| crystal | system | functional | remark | result |
|---|---|---|---|---|
| tetragonal rutile SnO2 | H at an interstitial site next to a Zn-for-Sn substitution, charge 0, spin 1/2, about C1 symmetry, nucleus: Sn with 6 O at 2.05 to 2.08 Å, 4.85 Å from the atom with the most spin | PBEsol on HSE06 geometries | the isotropic part lacks core polarization | isotropic component of the tin-119 hyperfine tensor 25.3 MHz; A_dip(¹¹⁹Sn) (A∥ = A_iso + 2A_dip) -0.76 MHz |
| an O vacancy near the interface of amorphous La2O3 on amorphous HfO2 | 1.3 Å into the amorphous HfO2 from interface 1, at a site bonded to 3 Hf + 1 La, Fermi level at the VBM of amorphous La2O3, against O2 molecules | HISS | one site in one model; not checked against measurements | E_f (q = 0) 6.81 eV; E_f (q = -1) 11.56 eV |